With ωB97X-D3(BJ), we obtain for the vapor-phase ligand metathesis of Ni(CH2CHCH2)2 with Al(CH3)3 giving Ni(CH2CHCH2)(CH3) and Al(CH2CHCH2)(CH3)2 a Ni-C distance (reacting bond in the first reactant) of 1.97 Å, a Ni-C Mayer bond order (reacting bond in the first reactant) of 1.75, a Hirshfeld charge on the Ni in the first reactant of 0.10 e, a Al-C distance (reacting bond in the second reactant) of 1.96 Å, a Al-C Mayer bond order (reacting bond in the second reactant) of 1.05 and a Hirshfeld charge on the Al in the second reactant of 0.59 e. With ωB97X-D3(BJ), we obtain for the gas-phase Ni(CH2CHCH2)2 + SiH2Cl2 ligand-exchange product complex before dissociation into Ni(CH2CHCH2)Cl and SiH2ClCH2CHCH2 (in the singlet electronic state) a Ni-C distance (bond that the reaction breaks) of 2.11 Å, a Ni-C Mayer bond order (bond that the reaction breaks) of 0.91, a Si-Cl distance (bond that the reaction breaks) of 3.06 Å, a Si-Cl Mayer bond order (bond that the reaction breaks) of 0.12, a Ni-Cl distance (bond that the reaction forms) of 2.19 Å and a Ni-Cl Mayer bond order (bond that the reaction forms) of 0.76. Calculations on the transition state of the gas-phase ligand exchange Ni(CH2CHCH2)Cp + Al(CH3)3 → Ni(CH3)Cp + Al(CH2CHCH2)(CH3)2 (singlet channel, step 1 out of 2) with ωB97X-D3(BJ) (remark: spin-contaminated) yield a Ni-C distance (bond that the reaction breaks) of 2.03 Å, a Ni-C Mayer bond order (bond that the reaction breaks) of 1.52, a Al-C distance (bond that the reaction breaks) of 2.03 Å, a Al-C Mayer bond order (bond that the reaction breaks) of 0.85, a Ni-C distance (bond that the reaction forms) of 2.50 Å and a Ni-C Mayer bond order (bond that the reaction forms) of 0.24. Calculations on the gas-phase ligand exchange NiCl2 + Al(CH3)3 → Ni(CH3)Cl + Al(CH3)2Cl with ωB97X-D3(BJ) yield a Ni-C distance (new bond in the first product) of 1.92 Å, a Ni-C Mayer bond order (new bond in the first product) of 1.07, a Hirshfeld charge on the Ni in the first product of 0.45 e, a Al-Cl distance (new bond in the second product) of 2.11 Å, a Al-Cl Mayer bond order (new bond in the second product) of 1.14 and a Hirshfeld charge on the Al in the second product of 0.58 e. With ωB97X-D3(BJ), we obtain for the gas-phase ligand exchange Ni(CH2CHCH2)Cp + Al(CH3)3 → Ni(CH2CHCH2)(CH3) + Al(CH3)2Cp a Ni-C distance (reacting bond in the first reactant) of 2.08 Å, a Ni-C Mayer bond order (reacting bond in the first reactant) of 1.74, a Hirshfeld charge on the Ni in the first reactant of 0.10 e, a Al-C distance (reacting bond in the second reactant) of 1.96 Å, a Al-C Mayer bond order (reacting bond in the second reactant) of 1.05 and a Hirshfeld charge on the Al in the second reactant of 0.59 e. Calculations on gaseous Ni(CO)2(py)⁻ (doublet, anion of: dicarbonyl(pyridine)nickel) with ωB97X-D3(BJ) yield a Ni-C distance (center to ligand) of 1.753 Å, a Ni-N distance of 1.937 Å, a C-Ni-C angle of 117 degrees, a smallest C-Ni-N angle of 121 degrees and a largest C-Ni-N angle of 122 degrees. Calculations on the transition state of the gas-phase protolysis NiCp2 + HI → NiCpI + CpH (triplet path) with ωB97X-D3(BJ) yield a Ni-C distance (breaking bond) of 2.12 Å, a Ni-C Mayer bond order (breaking bond) of 1.27, a H-I distance (breaking bond) of 1.65 Å, a H-I Mayer bond order (breaking bond) of 0.84, a Ni-I distance (forming bond) of 3.23 Å and a Ni-I Mayer bond order (forming bond) of 0.18. With ωB97X-D3(BJ), we obtain for the gas-phase ligand exchange NiCp2 + Al(CH3)3 → Ni(CH3)Cp + Al(CH3)2Cp a Ni-C distance (new bond in the first product) of 1.95 Å, a Ni-C Mayer bond order (new bond in the first product) of 1.05, a Hirshfeld charge on the Ni in the first product of 0.28 e, a Al-C distance (new bond in the second product) of 2.26 Å, a Al-C Mayer bond order (new bond in the second product) of 1.88 and a Hirshfeld charge on the Al in the second product of 0.50 e. Calculations on the transition state of the gas-phase protolysis Ni(CH2CHCH2)Cp + HCOOH → Ni(HCOO)Cp + CH3CHCH2 (triplet path) with ωB97X-D3(BJ) yield a Ni-C distance (breaking bond) of 2.12 Å, a Ni-C Mayer bond order (breaking bond) of 1.20, a H-O distance (breaking bond) of 1.19 Å, a H-O Mayer bond order (breaking bond) of 0.50, a Ni-O distance (forming bond) of 2.09 Å and a Ni-O Mayer bond order (forming bond) of 0.41. Calculations on gaseous Ni(CO)(N2) (name: carbonyl(dinitrogen)nickel) with ωB97X-D3(BJ) yield a Ni-C distance of 1.739 Å, a Ni-N distance (center to ligand) of 1.833 Å and a C-Ni-N angle of 180 degrees.